Computed values

r2SCAN predicts that TaNb6Sn (Pm-3) has an imaginary part of the interband dielectric function at 0.5 eV of 131, an imaginary part of the interband dielectric function at 0.75 eV of 92, an imaginary part of the interband dielectric function at 1 eV of 66, an imaginary part of the interband dielectric function at 1.25 eV of 56, an imaginary part of the interband dielectric function at 1.5 eV of 41 and an imaginary part of the interband dielectric function at 2 eV of 26.

r2SCAN predicts that the magnesium platinum aluminum silicide Mg2Pt4AlSi3 (P-4m2, #115) has an imaginary part of the interband dielectric function at 0.5 eV of 68, an imaginary part of the interband dielectric function at 0.75 eV of 51, an imaginary part of the interband dielectric function at 1 eV of 35, an imaginary part of the interband dielectric function at 1.25 eV of 29, an imaginary part of the interband dielectric function at 1.5 eV of 22 and an imaginary part of the interband dielectric function at 2 eV of 14.

r2SCAN gives Mg3Ni9C2P (P-3m1, #164) an imaginary part of the interband dielectric function at 3 eV of 8.8 and an imaginary part of the interband dielectric function at 5 eV of 5.7.

r2SCAN+rVV10 gives SnTeSe4 (P2/m) an imaginary part of the interband dielectric function at 0.5 eV of 0.00, an imaginary part of the interband dielectric function at 0.75 eV of 0.32, an imaginary part of the interband dielectric function at 1 eV of 1.9, an imaginary part of the interband dielectric function at 1.25 eV of 4.7, an imaginary part of the interband dielectric function at 1.5 eV of 15 and an imaginary part of the interband dielectric function at 2 eV of 11.

r2SCAN gives Sc3MgIr8 (P3m1) an imaginary part of the interband dielectric function at 3 eV of 18 and an imaginary part of the interband dielectric function at 5 eV of 8.8.

r2SCAN predicts that the calcium platinum silicide Ca3Pt2Si4 (C2/m, #12) has an imaginary part of the interband dielectric function at 0.5 eV of 22, an imaginary part of the interband dielectric function at 0.75 eV of 25, an imaginary part of the interband dielectric function at 1 eV of 22, an imaginary part of the interband dielectric function at 1.25 eV of 12, an imaginary part of the interband dielectric function at 1.5 eV of 10 and an imaginary part of the interband dielectric function at 2 eV of 13.

r2SCAN gives the yttrium palladium phosphide YPd2P2 (I4/mmm, #139) an imaginary part of the interband dielectric function at 3 eV of 12 and an imaginary part of the interband dielectric function at 5 eV of 6.8.

r2SCAN predicts that intermetallic YAu2Sn2 (P21/m, #11) has an imaginary part of the interband dielectric function at 0.5 eV of 81, an imaginary part of the interband dielectric function at 0.75 eV of 54, an imaginary part of the interband dielectric function at 1 eV of 41, an imaginary part of the interband dielectric function at 1.25 eV of 32, an imaginary part of the interband dielectric function at 1.5 eV of 29 and an imaginary part of the interband dielectric function at 2 eV of 23.

r2SCAN gives Pd3Sn (Pmmn) an imaginary part of the interband dielectric function at 3 eV of 9.0 and an imaginary part of the interband dielectric function at 5 eV of 5.9.

r2SCAN+rVV10 gives the strontium magnesium gold antimonide Sr2MgAu3Sb4 (P-4m2, #115) an imaginary part of the interband dielectric function at 3 eV of 17 and an imaginary part of the interband dielectric function at 5 eV of 6.4.

r2SCAN+rVV10 predicts that Y3Te2S (P-3m1, #164) has an imaginary part of the interband dielectric function at 3 eV of 3.3 and an imaginary part of the interband dielectric function at 5 eV of 7.5.

r2SCAN gives intermetallic CaZn4 (Cmcm, #63) an imaginary part of the interband dielectric function at 3 eV of 6.1 and an imaginary part of the interband dielectric function at 5 eV of 4.5.

r2SCAN gives the zirconium ruthenium boride ZrRuB4 (Cmmm, #65) an imaginary part of the interband dielectric function at 0.5 eV of 40, an imaginary part of the interband dielectric function at 0.75 eV of 31, an imaginary part of the interband dielectric function at 1 eV of 30, an imaginary part of the interband dielectric function at 1.25 eV of 28, an imaginary part of the interband dielectric function at 1.5 eV of 22 and an imaginary part of the interband dielectric function at 2 eV of 20.

r2SCAN gives intermetallic YRuRhSn (F-43m, #216) an imaginary part of the interband dielectric function at 3 eV of 20 and an imaginary part of the interband dielectric function at 5 eV of 12.

r2SCAN gives intermetallic SrMg4 (I4/m, #87) an imaginary part of the interband dielectric function at 3 eV of 4.4 and an imaginary part of the interband dielectric function at 5 eV of 1.2.

r2SCAN gives intermetallic Ta8Nb2Au (C2/m, #12) an imaginary part of the interband dielectric function at 3 eV of 15 and an imaginary part of the interband dielectric function at 5 eV of 15.

r2SCAN+rVV10 gives the lanthanum gallium antimonide LaGaSb2 (P6/mmm, #191) an imaginary part of the interband dielectric function at 3 eV of 16 and an imaginary part of the interband dielectric function at 5 eV of 8.2.

r2SCAN predicts that MgGa2Al2 (C2/c) has an imaginary part of the interband dielectric function at 0.5 eV of 221, an imaginary part of the interband dielectric function at 0.75 eV of 139, an imaginary part of the interband dielectric function at 1 eV of 105, an imaginary part of the interband dielectric function at 1.25 eV of 69, an imaginary part of the interband dielectric function at 1.5 eV of 49 and an imaginary part of the interband dielectric function at 2 eV of 24.

r2SCAN predicts that the yttrium vanadium germanide YV6Ge6 (Immm, #71) has an imaginary part of the interband dielectric function at 0.5 eV of 57, an imaginary part of the interband dielectric function at 0.75 eV of 50, an imaginary part of the interband dielectric function at 1 eV of 45, an imaginary part of the interband dielectric function at 1.25 eV of 33, an imaginary part of the interband dielectric function at 1.5 eV of 23 and an imaginary part of the interband dielectric function at 2 eV of 16.

r2SCAN gives intermetallic HfRh4Zn2Sn (P4/mmm, #123) an imaginary part of the interband dielectric function at 3 eV of 15 and an imaginary part of the interband dielectric function at 5 eV of 9.5.

r2SCAN+rVV10 gives Ba2Sn3Bi4 (P-1) an imaginary part of the interband dielectric function at 0.5 eV of 80, an imaginary part of the interband dielectric function at 0.75 eV of 42, an imaginary part of the interband dielectric function at 1 eV of 25, an imaginary part of the interband dielectric function at 1.25 eV of 19, an imaginary part of the interband dielectric function at 1.5 eV of 18 and an imaginary part of the interband dielectric function at 2 eV of 16.

r2SCAN predicts that Ca2NiGa3 (P63/mmc) has an imaginary part of the interband dielectric function at 0.5 eV of 64, an imaginary part of the interband dielectric function at 0.75 eV of 30, an imaginary part of the interband dielectric function at 1 eV of 31, an imaginary part of the interband dielectric function at 1.25 eV of 33, an imaginary part of the interband dielectric function at 1.5 eV of 30 and an imaginary part of the interband dielectric function at 2 eV of 20.

r2SCAN predicts that the scandium aluminum nitride Sc3AlN (Cmmm, #65) has an imaginary part of the interband dielectric function at 3 eV of 14 and an imaginary part of the interband dielectric function at 5 eV of 8.5.

r2SCAN predicts that CeFe2P2 (I4/mmm) has an imaginary part of the interband dielectric function at 0.5 eV of 55, an imaginary part of the interband dielectric function at 0.75 eV of 51, an imaginary part of the interband dielectric function at 1 eV of 34, an imaginary part of the interband dielectric function at 1.25 eV of 27, an imaginary part of the interband dielectric function at 1.5 eV of 29 and an imaginary part of the interband dielectric function at 2 eV of 20.

r2SCAN predicts that the hafnium boride Hf5B6 (Cmmm, #65) has an imaginary part of the interband dielectric function at 3 eV of 11 and an imaginary part of the interband dielectric function at 5 eV of 9.4.

r2SCAN gives Zr5InPb3 (P63/mcm) an imaginary part of the interband dielectric function at 3 eV of 15 and an imaginary part of the interband dielectric function at 5 eV of 13.

r2SCAN+rVV10 gives the lanthanum yttrium arsenide LaYAs2 (R-3m, #166) an imaginary part of the interband dielectric function at 0.5 eV of 0.75, an imaginary part of the interband dielectric function at 0.75 eV of 7.8, an imaginary part of the interband dielectric function at 1 eV of 10, an imaginary part of the interband dielectric function at 1.25 eV of 9.9, an imaginary part of the interband dielectric function at 1.5 eV of 10 and an imaginary part of the interband dielectric function at 2 eV of 9.2.

r2SCAN+rVV10 predicts that the sodium mercury antimonide NaHgSb (P63mc, #186) has an imaginary part of the interband dielectric function at 0.5 eV of 4.6, an imaginary part of the interband dielectric function at 0.75 eV of 6.2, an imaginary part of the interband dielectric function at 1 eV of 10, an imaginary part of the interband dielectric function at 1.25 eV of 12, an imaginary part of the interband dielectric function at 1.5 eV of 13 and an imaginary part of the interband dielectric function at 2 eV of 20.

r2SCAN gives Ba2MgZn2 (C2/c) an imaginary part of the interband dielectric function at 0.5 eV of 77, an imaginary part of the interband dielectric function at 0.75 eV of 53, an imaginary part of the interband dielectric function at 1 eV of 35, an imaginary part of the interband dielectric function at 1.25 eV of 28, an imaginary part of the interband dielectric function at 1.5 eV of 20 and an imaginary part of the interband dielectric function at 2 eV of 9.0.

r2SCAN gives the yttrium copper sulfide Y4CuS2 (Cmcm, #63) an imaginary part of the interband dielectric function at 3 eV of 5.8 and an imaginary part of the interband dielectric function at 5 eV of 6.1.

r2SCAN predicts that Sc5Ru3 (P4/mmm) has an imaginary part of the interband dielectric function at 3 eV of 14 and an imaginary part of the interband dielectric function at 5 eV of 11.

r2SCAN gives La2Pd6SnB (R-3m) an imaginary part of the interband dielectric function at 3 eV of 9.7 and an imaginary part of the interband dielectric function at 5 eV of 7.9.